First-principles data

* cobalt nickel silicide CoNiSi2 (space group Pmc2_1), (010) surface plane, 11.7-Å-thick slab: PBE electron work function 4.18 eV
* SrPbHfTiO6 (space group Pmmm): PBEsol CBM effective mass 0.70 m_e
* ordered Ta0.5Nb0.5N (space group Imm2): HSE06 theoretical smallest direct gap 1.197 eV
* In2PAs (space group I-42d): PBEsol lowest q = 0 optical phonon frequency ν_opt (minus sign if imaginary) 54.96 cm⁻¹
* D1a WNi4: PBEsol (remark: doubtful: it includes the strain energy of another functional's geometry) heat of formation -0.11 eV per atom
* HfTi3O8 (space group Immm): MACE-MPA-0+D3(BJ) (machine-learned potential) volume per atom 11.0 A^3/atom
* lanthanum ruthenium iron silicide La2RuFeSi2 (space group P-4m2): PBE density of states within about 0.4 eV of the Fermi energy 0.788 states/eV per atom
* Ga3Al3Sb5P (space group Cm): PET-OMAD-S (machine-learned potential) B_0 53 GPa